First-principles data

r2SCAN predicts that Ni2Pd2Bi3Sb (Pmm2, no. 25) has a formation energy of -0.17 eV/atom.
PBE predicts that BaCe4Rh5 (Cmcm, no. 63) has a density of 8.40 g/cm³, an energy above competing phases of 27 meV/atom, a cohesive energy of 5.43 eV/atom and a states at Fermi level of 1.56 per eV per atom.
VASP (HSE06) and PyCCE gives the NV⁻ center with one side and one back Sn atom in 3C-SiC containing 4.9% ¹³C and 1% ²⁹Si under (+1.2, +0.6, 0)% strain a contact coupling a of ¹³C at C1 of 121 MHz, a nuclear memories per centre of 0.607 and a Ramsey time T2* of 1.33 µs.
r2SCAN predicts that LaPdGe2 (Cmcm, no. 63) has a density of 7.66 g/cm³, an energy above competing phases of -5 meV/atom, a cohesive energy of 4.83 eV/atom and a states at Fermi level of 0.33 per eV per atom.
r2SCAN predicts that Ir3S8 (R-3) has a magnetic moment of 0.00 μB/atom.
HSE06, with the vacuum from r2SCAN+rVV10 predicts that BiCdO2Br (100) (I4mm, no. 107) (against: water) has an ionisation energy by HSE06 of 5.79 eV and an electron affinity by HSE06 of 3.10 eV.
PBE predicts that Y5CuPb3 (10-10) (P6_3/mcm, no. 193) has a surface energy of 0.88 J/m2.
r2SCAN gives Ba2CuO3 (Immm, no. 71) a volume of 17.0 Å³/atom.
a learned potential, which relaxed it where DFT didn't predicts that Mg2CuBi2 (P-4m2, no. 115) has a volume, as a learned potential alone relaxes it of 23.68 Å³ per atom, a formation energy, as a learned potential alone relaxes it of -0.183 eV per atom and an energy above rivals, as a learned potential alone relaxes it of 30 meV per atom.
r2SCAN gives Cs3SbO4 (P2_1/m, no. 11) a calculated band gap of 3.54 eV.
r2SCAN gives RhTe (R-3m, no. 166) a density of 8.56 g/cm³, a cohesive energy of 4.02 eV/atom and a states at Fermi level of 0.66 per eV per atom.
PET-MAD (on structures that it relaxed, not DFT) gives Ca3Ni7B2 (0001) (R-3m, no. 166) a barrier to splitting gaseous N2 by a learned potential, which relaxed the structures of 0.00 eV and a barrier to splitting adsorbed N2 by a learned potential, which relaxed the structures of 1.33 eV.
the study of doping limits (r2SCAN+rVV10, against HSE06's band edges) predicts that TlLaS2 (R-3m, no. 166) has a n-type doping limit below the conduction-band bottom of 1.29 eV and a p-type doping limit above the valence-band top of 0.19 eV.
HSE06 predicts that RbAu (Fm-3m, no. 225) has a calculated band gap of 2.64 eV.
PBEsol predicts that the Zr3Si5/Si junction with Sc-first stacking and 1/3 of plane 2 occupied by Ga at a doping level of 3 × 10²⁰/cm³ has a work of separation of 2.75 J/m².
r2SCAN+rVV10 gives K2ThP2 (P-3m1) a magnetic moment of 0.00 μB/atom.